Calculated properties

formula	symmetry	system	theory	remark	result
tetragonal NbScS₄	I4̄m2	pressure: 3 GPa	DFT-PBEsol	doubtful	DOS within ~0.2 eV of E_F 0.182 states/eV per atom
trigonal SrSi₂	P3̄m1	-	DFT-PBEsol	-	DOS within ~0.2 eV of E_F 0.232 states/eV per atom
rhombohedral SnGe₇	R3	+3.6% (0001) biaxial strain	DFT-PBEsol	-	DOS within ~0.2 eV of E_F 0.346 states/eV per atom
WC-type TaC	-	-	SCAN	-	DOS within ~0.2 eV of E_F 0.768 states/eV per atom; mean magnitude of the group velocity on the Fermi surface 3.931 10⁵ m/s
orthorhombic Sn₂Zn₃Cu	Pmm2	(100) biaxial strain, ε_∥ = +1.5%, ε_⊥ = 0	DFT (LDA)	-	DOS within ~0.2 eV of E_F 0.297 states/eV per atom; mean in-plane stress σ_∥ (positive = tensile) 2.650 GPa
monoclinic SnCuAg₂	P2₁/m	-	DFT-PBEsol	-	DOS within ~0.2 eV of E_F 0.248 states/eV per atom
tetragonal IrLaGe₃	I4mm	-	DFT-PBEsol	-	DOS within ~0.2 eV of E_F 0.306 states/eV per atom
Cu2NiSn	Pm	+1.5% shear strain between [001] and [010]	DFT-PBE	-	DOS within ~0.2 eV of E_F 0.431 states/eV per atom
WCrSi4	Cmmm	+0.8% biaxial strain in the (001) plane	WC	-	DOS within ~0.2 eV of E_F 0.111 states/eV per atom
cubic NiAs₂	Fm3̄m	uniaxial strain ε = +1% along [110]	DFT-PBEsol	-	DOS within ~0.2 eV of E_F 0.299 states/eV per atom; mean magnitude of the group velocity on the Fermi surface 5.499 10⁵ m/s; total energy per atom referenced to zero strain 0.426 meV atom⁻¹; σ_uniaxial (tensile > 0) 0.826 GPa
rhombohedral PtCo₃GeSi₃	R3	+1.2% (0001) biaxial strain	RPBE	-	DOS within ~0.2 eV of E_F 0.472 states/eV per atom
tetragonal Fe₂YSi₂	I4/mmm	+1% (001) biaxial strain	DFT-PBEsol	-	DOS within ~0.2 eV of E_F 0.881 states/eV per atom; total energy per atom referenced to zero strain 1.930 meV atom⁻¹; mean in-plane stress σ_∥ (positive = tensile) 2.438 GPa
HfWNbN3	Imm2	-	DFT-PBE	-	DOS within ~0.2 eV of E_F 0.390 states/eV per atom
CsCl-type YCd	-	-	DFT-PBEsol	-	DOS within ~0.2 eV of E_F 1.151 states/eV per atom; mean magnitude of the group velocity on the Fermi surface 3.028 10⁵ m/s
trigonal MoTiCN	P3m1	uniaxially strained by +1% along [11̄00], zero transverse strain	DFT (LDA)	-	DOS within ~0.2 eV of E_F 0.376 states/eV per atom
tetragonal ReLi₄O₄	I4/m	-	DFT-PBE	-	DOS within ~0.2 eV of E_F 0.211 states/eV per atom; spin polarisation near the Fermi level 13.17 %; highest spin moment of any atom 0.142 Bohr magnetons